First-principles data

crystal & symmetry & case & functional & remark & E$_{surf}$ [J m-2] & lab value \\
\hline
(100) Mg$_4$PdZn surface & C2/m & film thickness 15.2 Å & PET-OMat-S (machine-learned potential) & - & 0.66 & - \\
(110) CsCl-type PdAl surface & - & film thickness 8.6 Å & DFT-PBEsol & - & 1.39 & - \\
(100) Au$_4$N$_3$F$_3$ surface & C2 & film thickness 17.9 Å & DFT (r2SCAN) & doubtful: it includes the strain energy of another functional's geometry & 0.38 & - \\
(100) Si$_3$C$_2$Ge surface & C2 & film thickness 10.2 Å & DFT (LDA) & doubtful: it includes the strain energy of another functional's geometry & 1.20 & - \\
(001) Fe surface & Fm$\bar{3}$m & film thickness 13.6 Å & DFT-PBEsol & doubtful & 3.82 & Fe (phase not stated): mean surface energy 1.95 J/m² (crystal-vapour) \\
(110) Mg$_3$ZnO$_4$ surface & P4/mmm & film thickness 10.6 Å & DFT-PBEsol & - & 0.94 & - \\
(001) PdBiSb surface & P$\bar{1}$ & film thickness 19.0 Å & PET-OMat-S (machine-learned potential) & - & 0.26 & - \\
TaW & Cmmm & (010) surface, 11.5 Å film & DFT (r2SCAN) & doubtful: it includes the strain energy of another functional's geometry & 2.91 & - \\
(100) matlockite-type SrFBr surface & - & film thickness 6.3 Å & DFT-PBEsol & - & 0.53 & - \\
(11$\bar{2}$0) SnSiC$_2$ surface & R3m & film thickness 8.4 Å & DFT-PBE & - & 1.85 & - \\
Cd2ZnSSe2 & Cm & (010) surface, 8.4 Å film & RPBE & doubtful: it includes the strain energy of another functional's geometry & 0.19 & - \\
(111) fcc Co surface & - & film thickness 10.2 Å & MEAM (force field) & - & 1.92 & Co (Fm-3m): mean surface energy 2.282 J/m² (high temperature, near melting point) \\
(0001) SnO$_2$ surface & P3$_2$21 & film thickness 8.5 Å & DFT-PBE & - & 0.39 & - \\
(110) SnSiO$_4$ surface & C222$_1$ & film thickness 5.3 Å & DFT-PBE & - & 0.39 & - \\
Ga3AlSb4 & Cm & (010) surface, 6.5 Å film & MACE-MPA-0 (machine-learned potential) & - & 0.44 & - \\
hexagonal WSi2 & P6222 & (0001) surface, 11.1 Å film & DFT (r2SCAN) & doubtful: it includes the strain energy of another functional's geometry & 2.02 & - \\